rev-vdW-DF2//r2SCAN+rVV10 run on bare amorphous HfO2, reaction Mo(PhEt)2 → Mo(PhEt)* + PhEt (Mo(PhEt)2 = bis(ethylbenzene)molybdenum), 1.19 nm² cell (remark: r2SCAN+rVV10 missed its lab check on barriers; a higher saddle may lie on the way; a lower path may exist; an unconfirmed saddle; crowded by its periodic images; one patch of a glass that a learned potential made) finished: activation barrier relative to the adsorbed state = 1.67 eV
transition-state theory on r2SCAN+rVV10 run on pristine (100) surface of TiN, reaction [C5H7O2]* + RuCpEt(CO)2 → Et* + [C5H7O2]Ru(C5H5)(CO)2* (RuCpEt(CO)2 = dicarbonyl(cyclopentadienyl)(ethyl)ruthenium) at a full inhibitor layer of acetylacetone (enol) (bound by Hacac → C5H7O2* + ½ H2; 3.4 per nm²), 1.78 nm² cell, gas at 10 Pa (remark: not checked against measurements; from a constrained structure, not a true saddle; its electronic state is in doubt; the final products' energy is unknown; with estimated vibrations) finished: log₁₀ of the net reaction rate per surface site (s⁻¹) at 150 °C, side reactions ignored = -51.5, log₁₀ of the net reaction rate per surface site (s⁻¹) at 250 °C, side reactions ignored = -42.1, log₁₀ of the net reaction rate per surface site (s⁻¹) at 350 °C, side reactions ignored = -35.6